DFT results

LaRh3Si2 (P6/mmm, hexagonal); DFT (r2SCAN); La-5d N(E_F) per eV per La atom: 0.23; La-4f N(E_F) per eV per La atom: 0.033; Rh-4d N(E_F) per eV per Rh atom: 0.18; Si-3p N(E_F) per eV per Si atom: 0.18
Sr2CeTi2O7 (I4/mmm); r2SCAN+U; Sr-4d N(E_F) per eV per Sr atom: 0.008; Ce-5d N(E_F) per eV per Ce atom: 0.038; Ce-4f N(E_F) per eV per Ce atom: 1.95; Ti-3d N(E_F) per eV per Ti atom: 0.20; O-2p N(E_F) per eV per O atom: 0.010
WRh2Pt (Amm2, orthorhombic); DFT (r2SCAN); W-5d N(E_F) per eV per W atom: 0.58; Rh-4d N(E_F) per eV per Rh atom: 0.76; Pt-5d N(E_F) per eV per Pt atom: 0.43
YPt7P2 (I4/mmm); DFT (r2SCAN); Y-4d N(E_F) per eV per Y atom: 0.11; Pt-5d N(E_F) per eV per Pt atom: 0.29; P-3p N(E_F) per eV per P atom: 0.32
NiRh2Zn8 (Immm, orthorhombic); DFT (r2SCAN); Ni-3d N(E_F) per eV per Ni atom: 0.46; Rh-4d N(E_F) per eV per Rh atom: 0.44; Zn-3d N(E_F) per eV per Zn atom: 0.008
Fe2PtAl (F-43m, cubic); DFT (r2SCAN); Fe-3d N(E_F) per eV per Fe atom: 0.56; Pt-5d N(E_F) per eV per Pt atom: 0.26; Al-3p N(E_F) per eV per Al atom: 0.21
SrAu2Sb2 (P2_1/m, monoclinic); r2SCAN+rVV10; Sr-4d N(E_F) per eV per Sr atom: 0.18; Au-5d N(E_F) per eV per Au atom: 0.089; Sb-5s N(E_F) per eV per Sb atom: 0.029; Sb-5p N(E_F) per eV per Sb atom: 0.39
L12 Pt3Cu (Pm-3m); DFT (r2SCAN); Pt-5d N(E_F) per eV per Pt atom: 0.78; Cu-3d N(E_F) per eV per Cu atom: 0.31
La2Ga3Al5 (P-4m2, tetragonal); DFT (r2SCAN); La-5d N(E_F) per eV per La atom: 0.82; La-4f N(E_F) per eV per La atom: 0.18; Ga-4s N(E_F) per eV per Ga atom: 0.12; Ga-4p N(E_F) per eV per Ga atom: 0.21; Al-3p N(E_F) per eV per Al atom: 0.22
Y6BiP3Se2 (C2/m); DFT (r2SCAN); Y-4d N(E_F) per eV per Y atom: 0.52; Bi-6s N(E_F) per eV per Bi atom: 0.002; Bi-6p N(E_F) per eV per Bi atom: 0.15; P-3p N(E_F) per eV per P atom: 0.064; Se-4p N(E_F) per eV per Se atom: 0.073
Ba2Pd6Sb (C2/m); DFT (r2SCAN); Ba-5d N(E_F) per eV per Ba atom: 0.36; Pd-4d N(E_F) per eV per Pd atom: 0.43; Sb-5s N(E_F) per eV per Sb atom: 0.070; Sb-5p N(E_F) per eV per Sb atom: 1.12
Bi12O16(AsO4) (I23, cubic); DFT (r2SCAN); Bi-6s N(E_F) per eV per Bi atom: 0.020; Bi-6p N(E_F) per eV per Bi atom: 0.31; As-4s N(E_F) per eV per As atom: 0.002; As-4p N(E_F) per eV per As atom: 0.006; O-2p N(E_F) per eV per O atom: 0.038
YCuPb (P6_3mc, hexagonal); DFT (r2SCAN); Y-4d N(E_F) per eV per Y atom: 0.23; Cu-3d N(E_F) per eV per Cu atom: 0.032; Pb-6s N(E_F) per eV per Pb atom: 0.003; Pb-6p N(E_F) per eV per Pb atom: 0.069
La4SiBi2 (I-42d, tetragonal); r2SCAN+rVV10; La-5d N(E_F) per eV per La atom: 0.94; La-4f N(E_F) per eV per La atom: 0.080; Si-3p N(E_F) per eV per Si atom: 0.12; Bi-6s N(E_F) per eV per Bi atom: 0.006; Bi-6p N(E_F) per eV per Bi atom: 0.10
MgRh4Zn7 (P-1, triclinic); DFT (r2SCAN); Rh-4d N(E_F) per eV per Rh atom: 0.47; Zn-3d N(E_F) per eV per Zn atom: 0.009
Cr3MnPd12 (P4/mmm, tetragonal); DFT (r2SCAN); Cr-3d N(E_F) per eV per Cr atom: 1.69; Mn-3d N(E_F) per eV per Mn atom: 0.18; Pd-4d N(E_F) per eV per Pd atom: 1.11